First-principles data

Calculations on migration of the indium interstitial in tantalum carbide (No. 225) with PBEsol on r2SCAN geometries (remark: not checked against measurements) yield a migration barrier (in all three dimensions) of 3.64 eV, a solution energy at the highest saddle (against bulk In) of 16.22 eV, an energy of the true interstitial above the lowest form, where it takes a host atom's site of 2.07 eV and a migration barrier as a true interstitial, never resting on a host atom's site of 1.56 eV.